optB88-vdW on rev-vdW-DF2 geometries gives an ordered monolayer of the phosphonic acid C12H24F3O3P (R-PO(OH)2 → RPO3H* + ½ H2, R = 12,12,12-trifluorododecyl) on Ir(111) (clean surface) (remark: this kind of calculation missed its lab check) a surface density that minimises the energy per adsorbed molecule (3.14, 3.93 and 4.49 compared) of 3.93 molecules/nm². BEEF-vdW on rev-vdW-DF2 geometries predicts that an ordered monolayer of the phosphonic acid C10H6F17O3P (R-PO(OH)2 → RPO3H* + ½ H2, R = 1H,1H,2H,2H-perfluorodecyl) on Ru(0001) (clean surface) (remark: this kind of calculation missed its lab check) has a surface density that minimises the energy per adsorbed molecule (2.27, 2.65 and 3.17 compared) of 3.17 molecules/nm². rev-vdW-DF2 predicts that an ordered monolayer of the phosphonic acid C12H24F3O3P (R-PO(OH)2 → RPO3H* + H*, R = 12,12,12-trifluorododecyl, H* on a surface anion) on uncoated rutile-phase TiO2(110) (remark: this kind of calculation missed its lab check; sensitive to the slab's thickness; at one density or more, not every molecule is bonded to the surface; at one density or more, protons moved, so the layer isn't quite the equation's product) has a surface density that minimises the energy per adsorbed molecule (2.61, 3.49 and 3.92 compared) of 2.61 molecules/nm². r2SCAN+rVV10 on rev-vdW-DF2 geometries gives an ordered monolayer of the amine C12H27N (R-NH2 → RNH2*, R = dodecyl) on pristine (001) facet of monoclinic-phase ZrO2 (remark: this kind of calculation missed its lab check; at one density or more, includes a rearrangement of the surface) a surface density that minimises the energy per molecule, of the two values 2.48 and 3.73 of 2.48 molecules/nm². BEEF-vdW on rev-vdW-DF2 geometries predicts that an ordered monolayer of the thiol C18H38S (R-SH → RS* + ½ H2, R = octadecyl) on bare θ-TaN(0001), ending in Ta (remark: this kind of calculation missed its lab check) has a surface density that minimises the energy per adsorbed molecule (3.84, 4.48 and 5.38 compared) of 3.84 molecules/nm². r2SCAN+rVV10 on rev-vdW-DF2 geometries predicts that an ordered monolayer of the phosphonic acid C11H25O3P (R-PO(OH)2 → RPO3H* + ½ H2, R = undecyl) on bare Ag(111) (remark: this kind of calculation missed its lab check) has a surface density that minimises the energy per adsorbed molecule (3.47, 3.97 and 4.63 compared) of 3.97 molecules/nm². BEEF-vdW on rev-vdW-DF2 geometries gives an ordered monolayer of the alkyne C8H6 (R-C≡CH → RCC* + ½ H2, R = phenyl) on Au(111) (clean surface) (remark: this kind of calculation missed its lab check; without the herringbone reconstruction) a surface density that minimises the energy per adsorbed molecule (3.43, 3.92 and 4.58 compared) of 4.58 molecules/nm².